formula; case; theory; remark; ⁶⁹Ga isotropic hyperfine coupling [MHz]; dipolar hyperfine coupling T(⁶⁹Ga) (A∥ = A_iso + 2T) [MHz]
hexagonal GaN; rhenium-for-gallium substitution, charge +1, spin 1/2, about Cs symmetry, nucleus: Ga with 4 N at 1.93 to 1.97 Å, 3.15 Å from the atom with the most spin; HSE06 hybrid DFT; the isotropic part lacks core polarization; -7.31; 0.51